First-principles data

A C atom (in C6H6N; bonded to H and 2 C, and to Mo of the surface; C-C 1.43 to 1.45 Å, C-surface Mo 2.39 Å) of the adsorbed product of the step aniline → NHPh* + H* (aniline dissociates at a bond to H) on clean Mo(110) (areal coverage of 0.89 per square nanometer) was studied in PBEsol ΔSCF on r2SCAN+rVV10 geometries (remark: not checked against measurements; the product may have lower forms), where its core-level C 1s binding-energy shift (relative to C bonded to H and 2 C in gaseous aniline, 1.39 and 1.40 Å from its heavy neighbours, after adding the adsorbate-free surface's work function) equals -0.59 eV. a free-standing Hf₀.₅Zr₀.₅O₂ slab (parent phase: tetragonal P42/nmc, orientation: (101), cation layers: 6) (indexed on a 3.6 × 3.6 × 5.2 Å cell, Hf and Zr in alternate planes, bare, doped with 2 Y for Hf and 1 O vacancy per 45 Å² cell, dopants in the outermost cation layer) was studied in PBEsol on r2SCAN+rVV10 geometries (remark: not checked against measurements; the doped film is only metastable), where its solution energy (taking up bixbyite Y2O3 and giving off monoclinic HfO2) equals -0.780 eV per Y and its change on doping in the vacuum-level step (face near the dopants minus far face) equals -0.15 eV. the gas-phase dissociative ionization e⁻ + SnF(NH2) → SnF⁺ + NH2 + 2 e⁻ was studied in CCSD(T)//ωB97X-D3(BJ) (remark: not checked against measurements), where its thermochemical threshold energy at 0 K equals 10.60 eV. Within LC-ωPBE-D3(BJ)/SMD//B3LYP-D4, the aqueous oxidation of the Si-H bond of Si(OSiH3)(SiH3)(OH)-H (a cluster model of silicon with oxygen) by HO2⁻ (3 further explicit waters, etchant at 1 mol/L, multistep oxidation) (remark: this method missed its lab check) is found to have a Gibbs energy of the reactant complex relative to the separated reactants (25 °C) of -15.8 kJ/mol, a Gibbs energy of the first transition state relative to the separated reactants (Si-O forms, 25 °C) of 27.0 kJ/mol, a Gibbs energy of the intermediate relative to the separated reactants (adduct, 25 °C) of -0.4 kJ/mol, a Gibbs energy of the second transition state relative to the separated reactants (H-O forms, Si-H breaks and O-O breaks, 25 °C) of 64.4 kJ/mol and a Gibbs energy of the product complex relative to the separated reactants (25 °C) of -460.2 kJ/mol.